First-principles data

| Compound | Symmetry | Case | Theory | Remark | Result |
|---|---|---|---|---|---|
| aqueous-phase conversion of [Pt(C<sub>2</sub>HO<sub>4</sub>)(H<sub>2</sub>O)<sub>3</sub>]⁺ to [Pt(C<sub>2</sub>O<sub>4</sub>)(H<sub>2</sub>O)<sub>2</sub>] with release of H<sub>2</sub>O and H⁺ | - | ligand, in any protonation state: oxalate | DLPNO-CCSD(T)/CBS//B3LYP-D4 plus ωB97M-V/SMD solvation with no outer waters and a literature proton hydration energy | the same calculation in ωB97M-V/SMD missed its lab check; the method's mean absolute error on like measurements is 4.4 log units | pK_a at 25 °C -8.4 |
| boron arsenide | F-43m | C on B's site at the coherent twin boundary on (111), rotational twin, defect charge q = +1 | PBEsol on rescaled r2SCAN geometries (VASP) | not checked against measurements; uncertain by about 0.005 eV from the potential step across the fault | dopant segregation energy at the site closest to the fault plane, taken from the side of the polar fault with the lower dopant energy, negative values meaning segregation is favored 0.007 eV |
| gas-phase reaction Hf(MeCp)2(CH3)2 + cyclo[OSiH2OSiH2OSiH2] → Hf(OSiH2OSiH2OSiH2(cyclo[C(CH3)CHCHCHCH]))(MeCp)(CH3)2 | - | second reactant: a molecular model of a siloxane ring of three Si; surface modeled: silica | PW6B95-D3(BJ)//ωB97X-D3(BJ) | not checked against measurements; another of the model's groups binds in the highest saddle, which may lie too low | ΔH‡ (298 K, singlet path, vs. separated reactants) 171.1 kJ mol⁻¹ |
| α-cristobalite SiO2(101) with 4.9 single silanols per nm² | - | band of the bend of CH bonded to two C and Mg (mixed with the C-C stretch of CH bonded to two C and Mg; the highest in wavenumber of 4 such; 2 modes per cell) at the reacting site after the step O-SiMe3* + MgCp2 → O-Mg(C5H5)* + Si(C5H5)Me3 (earlier: SiMe3(NMe2) binds at O-H and loses NMe2 as HNMe2), 1.6 nm² cell | r2SCAN+rVV10 | the product may have lower forms | band composition (share of the assigned motion) 78 % |
| the reaction AlCl3* → AlCl2* + Cl* on Al/Co-terminated CoAl(110) precovered with 17.6 Co per nm² | - | 0.91 nm² cell | harmonic transition-state theory on rev-vdW-DF2 | this method missed its lab check on clean surfaces' barriers; an adsorbed state may be short-lived; it may split as it lands; no saddle was found on the path; may be too fast, as any rise to the separated fragments isn't counted; further bonds break past the saddle | log10 of the forward rate constant in s⁻¹ at 200 °C 10.5; log10 of the forward rate constant in s⁻¹ at 300 °C 11.1; log10 of the forward rate constant in s⁻¹ at 400 °C 11.5 |
| BN | F-43m | C on B's site next to Si on B's site, charge +1, spin 1/2, about Cs symmetry, nucleus: B with 4 N at 1.54 to 1.57 Å, 2.32 Å from the atom with the most spin, mean of 2 alike | DD-PBE0 on HSE06 geometries | this charge is never the stable one | a<sub>iso</sub>(¹¹B) 20.0 MHz; axial part b of the boron-11 hyperfine tensor (where A∥ = a + 2b) 1.54 MHz; C<sub>Q</sub>(¹¹B) 0.42 MHz; local spin population from Voronoi analysis 0.021 electrons |
| WCl<sub>5</sub>/chlorinated m-HfO<sub>2</sub>(-111) with 2.3 terminal + 6.9 bridging Cl nm⁻² | - | adsorbed as the whole molecule, 0.76 per square nanometre | r2SCAN+rVV10 | - | shortest adsorbate–surface W–Cl distance 2.71 angstrom; largest change in W-Cl bond length on adsorption 0.077 angstrom |
| bare surface of noncrystalline Al<sub>2</sub>O<sub>3</sub> | - | etch step *OH + *OH → *O + H2O(g) (H2O forming from OH and a neighbouring OH; once the site has reacted with 2 HF), at a site with one O that starts bonded to H at 0.97, Al at 1.86 and Al at 1.87 Å, whose 0.97 Å bond breaks, 1.11 nm² cell | rev-vdW-DF2//r2SCAN+rVV10 | not checked against measurements; includes a rearrangement after desorption; one patch of a glass that a learned potential made | desorption energy E<sub>des</sub> of the volatile product 0.53 eV |
| amorphous In-Ga-Zn-O (In:Ga:Zn = 3:2:1) | - | O atom (bonded to 3 In and 1 Ga; 2.55 Å from the defect) at interstitial H (charge +1; as a hydroxyl; nearest metals Ga at 2.4 Å, Zn at 2.4 Å, Zn at 2.6 Å, In at 2.6 Å and In at 2.7 Å) | LAK on r2SCAN geometries | such values missed their lab check; a learned potential made the glass; the sign means little, as η is near 1 | ¹⁷O quadrupolar coupling constant C_Q 3.32 MHz |
| bare Mo(110) | - | C atom (bonded to 4 C; one of 2 alike) of intact adsorbed 2,2,6,6-tetramethyl-3,5-heptanedione (enol), coverage 0.65 per nm² | PBEsol ΔSCF on r2SCAN+rVV10 geometries | not checked against measurements | core-level C 1s binding-energy shift (relative to C bonded to 4 C in gaseous Hthd, a mean over 2 such atoms, after adding the adsorbate-free surface's work function) -0.69 eV |
| C-type scandium oxide | - | Ni<sub>Sc</sub> center, at the 8a Wyckoff position with 6 O nearest neighbours, average distance 2.12 Å | DFT (r2SCAN) | - | no. of unpaired e⁻ (charge +1) 0.0; no. of unpaired e⁻ (charge 0) 1; no. of unpaired e⁻ (charge -1) 2; no. of unpaired e⁻ (charge -3) 0.0; on-site magnetic moment of Ni in the 0 charge state, integrated over the PAW sphere 0.91 μB; on-site magnetic moment of Ni in the -1 charge state, integrated over the PAW sphere 1.67 μB |
| bare Si(100) surface, p(2×2) buckled-dimer reconstruction | - | reaction AlMe2Cl → AlMeCl* + Me* (dissociative adsorption), slab area 1.18 nm² per cell | r2SCAN+rVV10 | this method missed its lab check on barriers; no saddle was found; the barrier from the intact adsorbed state is unknown | activation barrier from the start of the path 0.00 eV |
| amorphous In-Ga-Zn-O (In:Ga:Zn = 1:4:1) | - | In atom (neighbours O at 2.04, 2.15, 2.18 and 2.18 Å; H at 1.80 Å; nearest metal Zn at 2.85 Å; 1.8 Å from the defect) at interstitial H (charge -1; as H on metal; nearest metals In at 1.8 Å, Ga at 2.2 Å, Ga at 2.5 Å, Ga at 2.7 Å and In at 2.8 Å) | DFT (r2SCAN) | not checked against measurements; a learned potential made the glass; usually not the lowest form at this charge; includes a lasting rearrangement of the glass; without the cell's charged background, about 0.2 eV higher per unit of positive charge; with the core hole its sign may differ | In 1s binding energy shift in the initial-state approximation, relative to the In mean in the pristine film -0.32 eV; initial-state chemical shift of the In 1s XPS binding energy from the same atom's defect-free value 0.03 eV |
| bare monoclinic ZrO2(001) | - | etch step CH3F(g) → CH3 (on 1 O) + F (on 2 Zr) (CH3F breaking its C-F bond), 1.07 nm² cell | rev-vdW-DF2//r2SCAN+rVV10 | not checked against measurements; the surface is metastable, as it has a lower form | activation barrier relative to the adsorbed reactants 1.19 eV; saddle-point energy relative to the separated-reactant asymptote 0.46 eV; back-reaction barrier 2.90 eV |
| reaction Ru(PhEt)(chd)* + O* → Ru(PhEt)* + cyclo[CH(O)CH2CH2CHCHCH]* on Ru(0001) precovered with 5.0 O per nm² | - | 1.59 nm² cell, PhEt: ethylbenzene, chd: 1,3-cyclohexadiene | harmonic transition-state theory on r2SCAN+rVV10//rev-vdW-DF2 | the same calculation in rev-vdW-DF2 missed its lab check on clean surfaces' barriers; the barrier may be too high, as the path starts above the reactants' lowest state; the path may rise further; only an estimate, as no saddle converged; may be too fast, as any rise to the separated fragments isn't counted | 200 °C forward rate constant per site at unit coverages, log10(k/s⁻¹) -15.6; 300 °C forward rate constant per site at unit coverages, log10(k/s⁻¹) -10.2; 400 °C forward rate constant per site at unit coverages, log10(k/s⁻¹) -6.3 |
| V_O near the HfO<sub>2</sub>/Ge(001) interface | - | in amorphous HfO<sub>2</sub>, 4.6 Å from interface 1 (HfO<sub>2</sub> on the top Ge(001) surface), site bonded to 3 Hf | hybrid DFT (HSE06) | one site in one model | net spin magnetic moment in charge state +2 0.00 μB; smallest Hf-Hf interatomic distance across the vacant site (charge state +2) 4.08 angstrom |
| vacant O site near the interface of (001)-oriented monoclinic ZrO<sub>2</sub> on amorphous SiO<sub>2</sub> | - | a-SiO<sub>2</sub> side, 6.2 Å from interface 2, site with 2 Si nearest neighbors | HISS | one site in one model; shallow levels aren't counted; includes a wider rearrangement of the stack | q<sub>stable</sub> at E<sub>F</sub> = E<sub>VBM</sub> of monoclinic ZrO<sub>2</sub> 2 e; q<sub>stable</sub> (E<sub>F</sub> at CBM of m-ZrO<sub>2</sub>) 0.00 e |
| Gd-doped polar orthorhombic HfO<sub>2</sub> (Pca2₁) with Gd on 6.25% of cation sites and charge-compensating vacancies on 1.56% of O sites | - | film orientation (111), biaxial strain -1%, one Hf<sub>30</sub>Gd<sub>2</sub>O<sub>63</sub> SQS, switching path: uniform, polar ↔ spacer layer swap | DFT (r2SCAN) | not checked against measurements | polarization reversal barrier 66.6 meV per formula unit; energy of the switched state relative to the initial state, with the dopant sites unchanged 18.9 meV per formula unit; P<sub>s</sub> along c (ΔP/2) 49.6 μC/cm² |
| gaseous InOF | - | name: fluorooxoindium | G0W0@ωB97X-D3(BJ)//ωB97X-D3(BJ) | not checked against measurements | electron binding energy of occupied level 2, numbered downward from the highest with degenerate levels taken together 12.0 eV; electron binding energy of occupied level 3, numbered downward from the highest with degenerate levels taken together 14.9 eV; electron binding energy of occupied level 4, numbered downward from the highest with degenerate levels taken together 16.0 eV; electron binding energy of occupied level 5, numbered downward from the highest with degenerate levels taken together 24.2 eV; electron binding energy of occupied level 6, numbered downward from the highest with degenerate levels taken together 26.5 eV; electron binding energy of occupied level 7, numbered downward from the highest with degenerate levels taken together 28.3 eV |
| Al(C2H5)(hfac) adsorbed on Al/Cu-terminated η2-CuAl(001) (axes b < c < a) | - | hfac: hexafluoroacetylacetonate | rev-vdW-DF2 | - | shortest Al-Cu distance (adsorbate Al, surface Cu) 2.38 angstrom; nearest-neighbour distance from adsorbate Al to surface Al 2.89 angstrom; shortest O-Al distance (adsorbate O, surface Al) 1.90 angstrom; shortest C-Al distance (adsorbate C, surface Al) 2.17 angstrom; r(Al–C) within the adsorbate 1.96 angstrom; longest intra-adsorbate C-C bond length 1.54 angstrom |
| gas-phase oxidative addition Ir(MeCp) + HBr → IrH(MeCp)Br | - | - | PW6B95-D3(BJ)//ωB97X-D3(BJ) | the same calculation in ωB97M-V missed its lab check on transition metals' reaction enthalpies; strong spin-orbit coupling is left out | enthalpy change of the reaction at 298 K -366.8 kJ mol⁻¹ |
| acetylacetone (enol) adsorbed on fluorinated rutile GeO2(110), with 5.6 terminal F and 5.6 bridging F per nm² | - | adsorbed as the whole molecule, 0.93 per square nanometre | HSE06-D3//r2SCAN+rVV10 | not checked against measurements; the gap nearly closes, so it's sensitive to the cell and method; depends on the slab's thickness | energy of adsorption, negative when adsorption is favorable -0.54 eV |
| OsAl | Pm-3m | free-standing 1.47 nm diameter [100] nanowire, 38 atoms/cell, cell formula Al<sub>19</sub>Os<sub>19</sub> | RPBE on rescaled r2SCAN geometries | this method missed its lab check on elements' work functions | electron work function 4.45 eV |
| interstitial H in amorphous In2O3 (in cells of 150 atoms) | - | simulation cell of 150 atoms, sample ID 2 | hybrid DFT (HSE06) | a learned potential made the glass; not checked against measurements; the RPA puts such levels lower in energy | (+1/-1) CTL below the CBM (minimum-energy site for each charge, hydridic H only at -1) -1.51 eV; trap depth below E<sub>C</sub> of the (+1/-1) level, with the energetically preferred site taken for each charge -1.38 eV |